Simulation summary

Within transition-state theory on optB88-vdW//r²SCAN+rVV10, Mo(CO)6 adsorbed on a full inhibitor layer of butanoic acid (bound by nPrCOOH + OH* → C4H7O2* + H2O; 4.5 per nm²) on OH-terminated amorphous Al₂O₃ (7.2 OH nm⁻²) (1.11 nm² cell) (remark: not checked against measurements; one patch of a glass that a learned potential made; the slab has a lower form; with estimated vibrations) is found to have an activation energy for molecular desorption from the Arrhenius equation at 250 °C of 0.53 eV, a log10 of the rate coefficient for molecular desorption in s⁻¹ at 150 °C of 10.1, a log10 of the rate coefficient for molecular desorption in s⁻¹ at 250 °C of 11.3 and a log10 of the rate coefficient for molecular desorption in s⁻¹ at 350 °C of 12.1. Within transition-state theory on HSE06-D3(BJ)//r²SCAN+rVV10, (cyclopentadienyl)tris(dimethylamido)hafnium adsorbed on a full inhibitor layer of acetic acid (bound by AcOH + OH* → C2H3O2* + H2O; 3.4 per nm²), less one molecule per cell, on amorphous SiO2 with 4.1 OH per nm² (1.45 nm² cell) (remark: not checked against measurements; one patch of a glass that a learned potential made; the slab has a lower form; with estimated vibrations) is found to have an activation energy for molecular desorption from the Arrhenius equation at 250 °C of 0.85 eV, a log10 of the rate coefficient for molecular desorption in s⁻¹ at 150 °C of 8.9, a log10 of the rate coefficient for molecular desorption in s⁻¹ at 250 °C of 10.9 and a log10 of the rate coefficient for molecular desorption in s⁻¹ at 350 °C of 12.2. Within transition-state theory on r²SCAN+rVV10, tricarbonyl(trimethylenemethane)ruthenium adsorbed on a full inhibitor layer of HCOOH (bound by HCOOH → CHO2* + ½ H2; 7.6 per nm²) on bare Ru(0001) (1.57 nm² cell) (remark: not checked against measurements; with estimated vibrations) is found to have an activation energy for molecular desorption from the Arrhenius equation at 250 °C of 0.50 eV, a log10 of the prefactor of molecular desorption in s⁻¹ at 250 °C of 17.6, a log10 of the rate coefficient for molecular desorption in s⁻¹ at 150 °C of 11.6 and a log10 of the rate coefficient for molecular desorption in s⁻¹ at 250 °C of 12.8. Within transition-state theory on optB88-vdW//r²SCAN+rVV10, MoO2Cl2 adsorbed on a full inhibitor layer of ethanol (bound by EtOH + OH* → C2H5O* + H2O; 3.4 per nm²) on amorphous WO₃ with an OH density of 4.1 nm⁻², as a model of native W oxide (1.46 nm² cell) (remark: not checked against measurements; one patch of a glass that a learned potential made; with estimated vibrations) is found to have an activation energy for molecular desorption from the Arrhenius equation at 400 °C of 0.79 eV, a log10 of the rate coefficient for molecular desorption in s⁻¹ at 250 °C of 9.5, a log10 of the rate coefficient for molecular desorption in s⁻¹ at 400 °C of 11.2 and a log10 of the rate coefficient for molecular desorption in s⁻¹ at 550 °C of 12.3. MoO2Cl2 adsorbed on a full inhibitor layer of ethanol (bound by EtOH + OH* → C2H5O* + H2O; 4.5 per nm²), less one molecule per cell, on hydroxylated monoclinic ZrO2(-111), with 4.5 bridging OH per nm² (1.33 nm² cell) was studied in transition-state theory on r²SCAN+rVV10 (remark: not checked against measurements; with estimated vibrations), where its activation energy for molecular desorption from the Arrhenius equation at 400 °C equals 2.14 eV, its log10 of the prefactor of molecular desorption in s⁻¹ at 400 °C equals 18.7, its log10 of the rate coefficient for molecular desorption in s⁻¹ at 250 °C equals -2.0, its log10 of the rate coefficient for molecular desorption in s⁻¹ at 400 °C equals 2.6 and its log10 of the rate coefficient for molecular desorption in s⁻¹ at 550 °C equals 5.5. Within transition-state theory on r²SCAN+rVV10, tetrakis(ethylmethylamido)hafnium adsorbed on a full inhibitor layer of 3-hexyne (bound by hexyne → C6H9* + ½ H2; 3.4 per nm²), less one molecule per cell, on bare W(110) (1.48 nm² cell) (remark: not checked against measurements; with estimated vibrations) is found to have an activation energy for molecular desorption from the Arrhenius equation at 250 °C of 0.89 eV, a log10 of the prefactor of molecular desorption in s⁻¹ at 250 °C of 20.4, a log10 of the rate coefficient for molecular desorption in s⁻¹ at 150 °C of 9.8 and a log10 of the rate coefficient for molecular desorption in s⁻¹ at 250 °C of 11.9. HfCl4 adsorbed on a full inhibitor layer of acetylacetone (enol) (bound by Hacac + NH2* → C5H7O2* + NH3; 3.4 per nm²) on a-Si₃N₄ with 4.3 NH₂/nm² and 4.3 NH/nm² (1.16 nm² cell) was studied in transition-state theory on optB88-vdW//r²SCAN+rVV10 (remark: not checked against measurements; one patch of a glass that a learned potential made; the slab has a lower form; with estimated vibrations), where its activation energy for molecular desorption from the Arrhenius equation at 250 °C equals 1.44 eV, its log10 of the rate coefficient for molecular desorption in s⁻¹ at 150 °C equals 1.6, its log10 of the rate coefficient for molecular desorption in s⁻¹ at 250 °C equals 4.9 and its log10 of the rate coefficient for molecular desorption in s⁻¹ at 350 °C equals 7.1. Tetrakis(dimethylamido)hafnium adsorbed on a full inhibitor layer of methanesulfonic acid (bound by MeSO3H + OH* → CH3SO3* + H2O; 4.2 per nm²), less one molecule per cell, on OH-terminated amorphous HfO₂ (6.7 OH nm⁻²) (1.19 nm² cell) was studied in transition-state theory on optB88-vdW//r²SCAN+rVV10 (remark: not checked against measurements; one patch of a glass that a learned potential made; the reference layer relaxed to a lower form; with estimated vibrations), where its activation energy for molecular desorption from the Arrhenius equation at 250 °C equals 0.99 eV, its log10 of the rate coefficient for molecular desorption in s⁻¹ at 150 °C equals 7.2, its log10 of the rate coefficient for molecular desorption in s⁻¹ at 250 °C equals 9.5 and its log10 of the rate coefficient for molecular desorption in s⁻¹ at 350 °C equals 11.0. MoO2Cl2 adsorbed on a full inhibitor layer of 1,2,4-triazole (bound by triazole → C2H3N3*; 2.6 per nm²), less one molecule per cell, on clean Mo(110) (1.54 nm² cell) was studied in transition-state theory on rev-vdW-DF2//r²SCAN+rVV10 (remark: not checked against measurements; with estimated vibrations), where its activation energy for molecular desorption from the Arrhenius equation at 400 °C equals 4.53 eV, its log10 of the rate coefficient for molecular desorption in s⁻¹ at 250 °C equals -25.5, its log10 of the rate coefficient for molecular desorption in s⁻¹ at 400 °C equals -15.7 and its log10 of the rate coefficient for molecular desorption in s⁻¹ at 550 °C equals -9.6. RuO4 adsorbed on a full inhibitor layer of pyridine (bound by pyridine → C5H4N* + ½ H2; 4.7 per nm²) on bare Cu(111) (1.48 nm² cell) was studied in transition-state theory on rev-vdW-DF2//r²SCAN+rVV10 (remark: not checked against measurements; the inhibitors move aside, over an unknown barrier; with estimated vibrations), where its activation energy for molecular desorption from the Arrhenius equation at 250 °C equals 1.62 eV, its log10 of the rate coefficient for molecular desorption in s⁻¹ at 150 °C equals -2.3, its log10 of the rate coefficient for molecular desorption in s⁻¹ at 250 °C equals 1.4 and its log10 of the rate coefficient for molecular desorption in s⁻¹ at 350 °C equals 3.9. Within transition-state theory on rev-vdW-DF2//r²SCAN+rVV10, tricarbonyl(2,3-dimethylbutadiene)ruthenium adsorbed on OH-terminated amorphous Ta₂O₅ (4.7 OH nm⁻²) (1.27 nm² cell) (remark: not checked against measurements; one patch of a glass that a learned potential made; the slab has a lower form) is found to have an activation energy for molecular desorption from the Arrhenius equation at 250 °C of 0.85 eV, a log10 of the rate coefficient for molecular desorption in s⁻¹ at 150 °C of 8.1, a log10 of the rate coefficient for molecular desorption in s⁻¹ at 250 °C of 10.0, a log10 of the rate coefficient for molecular desorption in s⁻¹ at 350 °C of 11.3 and a log10 of the rate coefficient for molecular desorption in s⁻¹ at 450 °C of 12.3. Within transition-state theory on r²SCAN+rVV10, tetrakis(dimethylamido)molybdenum adsorbed on a full inhibitor layer of acetic acid (bound by AcOH → C2H3O2* + ½ H2; 5.6 per nm²), less one molecule per cell, on clean TiN(100) (1.78 nm² cell) (remark: not checked against measurements; its electronic state is in doubt; with estimated vibrations) is found to have an activation energy for molecular desorption from the Arrhenius equation at 250 °C of 0.94 eV, a log10 of the prefactor of molecular desorption in s⁻¹ at 250 °C of 18.6, a log10 of the rate coefficient for molecular desorption in s⁻¹ at 150 °C of 7.4, a log10 of the rate coefficient for molecular desorption in s⁻¹ at 250 °C of 9.6 and a log10 of the rate coefficient for molecular desorption in s⁻¹ at 350 °C of 11.0. Bis(ethylcyclopentadienyl)ruthenium adsorbed on a full inhibitor layer of ethanol (bound by EtOH + OH* → C2H5O* + H2O; 4.1 per nm²) on amorphous TiO2 with 4.1 OH per nm² (1.46 nm² cell) was studied in transition-state theory on optB88-vdW//r²SCAN+rVV10 (remark: not checked against measurements; one patch of a glass that a learned potential made; with estimated vibrations), where its activation energy for molecular desorption from the Arrhenius equation at 250 °C equals 0.88 eV, its log10 of the rate coefficient for molecular desorption in s⁻¹ at 150 °C equals 7.7, its log10 of the rate coefficient for molecular desorption in s⁻¹ at 250 °C equals 9.7 and its log10 of the rate coefficient for molecular desorption in s⁻¹ at 350 °C equals 11.1. Tricarbonyl(2,3-dimethylbutadiene)ruthenium adsorbed on (3 NH₂ + 1 NH₃) per 4 top Al atoms on AlN(0001) (1.00 nm² cell) was studied in transition-state theory on r²SCAN+rVV10 (remark: not checked against measurements; the polar slab has an unscreened field), where its activation energy for molecular desorption from the Arrhenius equation at 250 °C equals 0.57 eV, its log10 of the prefactor of molecular desorption in s⁻¹ at 250 °C equals 17.9, its log10 of the rate coefficient for molecular desorption in s⁻¹ at 150 °C equals 11.2 and its log10 of the rate coefficient for molecular desorption in s⁻¹ at 250 °C equals 12.5. HfCl4 adsorbed on (0001) face of 4H-SiC with a single OH on every outermost silicon (0.98 nm² cell) was studied in transition-state theory on ωB97M-V//r²SCAN+rVV10 (remark: not checked against measurements; on the hexagonally stacked one of this polytype's two terraces), where its activation energy for molecular desorption from the Arrhenius equation at 250 °C equals 1.22 eV, its log10 of the rate coefficient for molecular desorption in s⁻¹ at 150 °C equals 3.5, its log10 of the rate coefficient for molecular desorption in s⁻¹ at 250 °C equals 6.3, its log10 of the rate coefficient for molecular desorption in s⁻¹ at 350 °C equals 8.2 and its log10 of the rate coefficient for molecular desorption in s⁻¹ at 450 °C equals 9.5. Within transition-state theory on rev-vdW-DF2//r²SCAN+rVV10, pyridine adsorbed on wurtzite-type CoO(0001) surface with a bridging OH coverage of 5.7 nm⁻² (model of the native oxide of Co) (1.40 nm² cell) (remark: not checked against measurements; includes a rearrangement of the surface; this method nearly closes the oxide's gap) is found to have an activation energy for molecular desorption from the Arrhenius equation at 250 °C of 0.96 eV, a log10 of the rate coefficient for molecular desorption in s⁻¹ at 150 °C of 5.4, a log10 of the rate coefficient for molecular desorption in s⁻¹ at 250 °C of 7.6, a log10 of the rate coefficient for molecular desorption in s⁻¹ at 350 °C of 9.0 and a log10 of the rate coefficient for molecular desorption in s⁻¹ at 450 °C of 10.1. Within transition-state theory on r²SCAN+rVV10, MoO2Cl2 adsorbed on a full inhibitor layer of 3-hexyne (bound by hexyne → C6H9* + H*; 2.6 per nm²), less one molecule per cell, on clean C54-TiSi₂(001) (1.57 nm² cell) (remark: not checked against measurements; the slab has a lower form; with estimated vibrations) is found to have an activation energy for molecular desorption from the Arrhenius equation at 400 °C of 4.59 eV, a log10 of the prefactor of molecular desorption in s⁻¹ at 400 °C of 17.9, a log10 of the rate coefficient for molecular desorption in s⁻¹ at 250 °C of -26.4, a log10 of the rate coefficient for molecular desorption in s⁻¹ at 400 °C of -16.5 and a log10 of the rate coefficient for molecular desorption in s⁻¹ at 550 °C of -10.2.